Calculated properties

Crystal	Symmetry	Theory	Result
monoclinic VCr3Mn2	Cm, no. 8	r²SCAN	elastic modulus c11 162 GPa; elastic modulus c12 44.8 GPa; elastic modulus c13 45.1 GPa; elastic modulus c22 190 GPa; elastic modulus c23 16.2 GPa; elastic modulus c33 192 GPa
Tl2Se2O5	P1	HSE06	calculated E_gap 4.30 eV
rhombohedral Sr2TeSe	R3m, no. 160	r²SCAN	E_g (r2SCAN, no SOC) 2.19 eV
rhombohedral Rb4CaPu3O8	R-3m, no. 166	r²SCAN+U	calculated band gap with SOC 0.00 eV
triclinic C22H36N4O8	P-1, no. 2	r²SCAN+rVV10	conduction-band effective mass 5.80 m0
orthorhombic ErIrSi	Pnma, no. 62	r²SCAN	average interband dielectric loss factor ε″ over the 800–2500 nm band 22
orthorhombic Ni5Ge	Cmme, no. 67	r²SCAN	electron occupation of the 3d subshell per nickel atom 8.9; barycentre of the filled part of the Ni 3d band referenced to the Fermi energy -2.13 eV; electron occupation of the 4s subshell per germanium atom 1.5; barycentre of the filled part of the Ge 4s band referenced to the Fermi energy -10.12 eV; electron occupation of the 4p subshell per germanium atom 3.2; barycentre of the filled part of the Ge 4p band referenced to the Fermi energy -4.97 eV
RaIr4S8	C2/m	HSE06	calculated minimum direct band gap 1.63 eV; calculated band gap with SOC 1.44 eV; calculated minimum direct band gap with spin-orbit coupling 1.55 eV
Ca2MgRh4P3	P-4m2	r²SCAN	average Ca Bader charge 1.40 e; average Mg Bader charge 1.57 e; average Rh Bader charge -0.67 e; average P Bader charge -0.57 e
cubic Ag7As	Fm-3m, no. 225	r²SCAN	Ag 4d contribution to N(E_F) in states per eV per Ag atom 0.037; As 4s contribution to N(E_F) in states per eV per As atom 0.051; As 4p contribution to N(E_F) in states per eV per As atom 0.48
orthorhombic Sc2CuGa3	Pmm2, no. 25	r²SCAN	V_zz(Cu) 5.24 ×10²¹ V/m²; EFG asymmetry parameter η at the Cu site 0.21; size of the Cu NMR quadrupolar coupling C_Q 27.9 MHz; highest zero-field quadrupole resonance frequency of the Cu nuclei 14.0 MHz
PdSnI4	C2/c	r²SCAN+rVV10	electron occupation of the 4d subshell per palladium atom 9.1; palladium 4d band centre (filled states only, valence band top at zero) -2.15 eV; electron occupation of the 5s subshell per tin atom 2.0; tin 5s band centre (filled states only, valence band top at zero) -5.39 eV; electron occupation of the 5p subshell per tin atom 1.7; electron occupation of the 5p subshell per iodine atom 5.2